Task: estimate the rev-vdW-DF2 result for the band of the Si-O stretch of OH bonded to Si (mixed with the bend of OH bonded to Si; motion of the slab's own bonds; the lower in wavenumber of 2 such; one mode per cell) at the reacting site before the step O-H* + (O)2MoCl3* → (O)3MoCl2* + HCl (earlier: MoCl5 binds at O-H and loses Cl as HCl, then the grafted group loses Cl as HCl to another O-H) on OH-terminated amorphous SiO₂ (4.1 OH nm⁻²) (cell area 1.5 nm²) (remark: not checked against measurements; one small patch, and a learned potential made the glass).
Answer: IIR per cell (E ⊥ surface) 4.4 km/mol